Calculated properties

Task: estimate the scalar-relativistic r2SCAN result for an isolated system of one neutral strontium atom and one neutral tin atom (lowest electronic state found, classical scattering by the repulsive part of the potential, Sn striking Sr at rest, by laboratory energy) (remark: not checked against measurements).
Answer: nuclear stopping cross-section Sn(E) at E = 235 eV 621 eV Å², nuclear stopping cross-section Sn(E) at E = 706 eV 1140 eV Å², nuclear stopping cross-section Sn(E) at E = 2355 eV 2110 eV Å² and nuclear stopping cross-section Sn(E) at E = 7064 eV 3330 eV Å²

Q: What does scalar-relativistic r2SCAN give for an isolated pair of neutral Si and Ti atoms (lowest electronic state found, classical scattering by the repulsive part of the potential, Si striking Ti at rest, by laboratory energy) (remark: not checked against measurements)?
A: The nuclear stopping cross-section Sn(E) at E = 159 eV is 233 eV Å², the nuclear stopping cross-section Sn(E) at E = 476 eV is 406 eV Å², the nuclear stopping cross-section Sn(E) at E = 1587 eV is 597 eV Å² and the nuclear stopping cross-section Sn(E) at E = 4760 eV is 796 eV Å².

Q: What does scalar-relativistic r2SCAN give for an isolated system of one neutral barium atom and one neutral osmium atom (lowest electronic state found, classical scattering by the repulsive part of the potential, Ba striking Os at rest, by laboratory energy) (remark: not checked against measurements)?
A: The nuclear stopping cross-section Sn(E) at E = 172 eV is 463 eV Å², the nuclear stopping cross-section Sn(E) at E = 517 eV is 945 eV Å², the nuclear stopping cross-section Sn(E) at E = 1722 eV is 1860 eV Å² and the nuclear stopping cross-section Sn(E) at E = 5166 eV is 3150 eV Å².

Task: estimate the scalar-relativistic r2SCAN result for an isolated pair of neutral C and Lu atoms (lowest electronic state found, classical scattering by the repulsive part of the potential, C striking Lu at rest, by laboratory energy) (remark: not checked against measurements).
Answer: nuclear stopping cross-section Sn(E) at E = 107 eV 32.4 eV Å², nuclear stopping cross-section Sn(E) at E = 321 eV 59.3 eV Å², nuclear stopping cross-section Sn(E) at E = 1069 eV 98.4 eV Å² and nuclear stopping cross-section Sn(E) at E = 3206 eV 138 eV Å²

Q: What does scalar-relativistic r2SCAN give for an isolated pair of neutral Li and Hg atoms (lowest electronic state found, classical scattering by the repulsive part of the potential, Hg striking Li at rest, by laboratory energy) (remark: not checked against measurements)?
A: The nuclear stopping cross-section Sn(E) at E = 2990 eV is 453 eV Å², the nuclear stopping cross-section Sn(E) at E = 8971 eV is 719 eV Å², the nuclear stopping cross-section Sn(E) at E = 29904 eV is 1070 eV Å² and the nuclear stopping cross-section Sn(E) at E = 89711 eV is 1360 eV Å².

Q: What does scalar-relativistic r2SCAN give for an isolated system of one neutral argon atom and one neutral titanium atom (lowest electronic state found, classical scattering by the repulsive part of the potential, Ar striking Ti at rest, by laboratory energy) (remark: not checked against measurements)?
A: The nuclear stopping cross-section Sn(E) at E = 183 eV is 315 eV Å², the nuclear stopping cross-section Sn(E) at E = 550 eV is 535 eV Å², the nuclear stopping cross-section Sn(E) at E = 1835 eV is 856 eV Å² and the nuclear stopping cross-section Sn(E) at E = 5504 eV is 1150 eV Å².

Task: estimate the scalar-relativistic r2SCAN result for an isolated system of one neutral iron atom and one neutral tantalum atom (lowest electronic state found, classical scattering by the repulsive part of the potential, Ta striking Fe at rest, by laboratory energy) (remark: not checked against measurements).
Answer: nuclear stopping cross-section Sn(E) at E = 424 eV 578 eV Å², nuclear stopping cross-section Sn(E) at E = 1272 eV 1170 eV Å², nuclear stopping cross-section Sn(E) at E = 4240 eV 2320 eV Å² and nuclear stopping cross-section Sn(E) at E = 12721 eV 3880 eV Å²

Task: estimate the scalar-relativistic r2SCAN result for an isolated system of one neutral argon atom and one neutral cadmium atom (lowest electronic state found, classical scattering by the repulsive part of the potential, Cd striking Ar at rest, by laboratory energy) (remark: not checked against measurements; the basis may hold a barely bound electron too tightly).
Answer: nuclear stopping cross-section Sn(E) at E = 11442 eV 2910 eV Å²